Computed values

Compound; Space group; Case; Theory; Theoretical bandgap energy [eV]
KAuCl2; No. 12; (100) slab, 4.1 Å film; HISS+SOC; 5.57
PbF3; No. 225; (001) slab, 18.0 Å film; mTASK; 3.43
Fe5Rh; -; thin (100)-oriented layer, about 13 Å thick, with Cu for the outermost Fe; hybrid DFT (HSE06); 0.00
Zr2Nb2CN3; No. 160; -; DFT-PBEsol; 0.00